formula & space group & method & DOS within ~0.2 eV of E$_{F}$ [states/eV per atom] & elastic stiffness coefficient c$_{11}$ [GPa] & elastic stiffness coefficient c$_{12}$ [GPa] & elastic stiffness coefficient c$_{13}$ [GPa] & elastic stiffness coefficient c$_{33}$ [GPa] & elastic stiffness coefficient c$_{44}$ [GPa] \\
\hline
Ti2Hf3CN4 & P-6m2 & DFT (r2SCAN) & 0.708 & 431.7 & 151.9 & 88.56 & 664.9 & -5.96 \\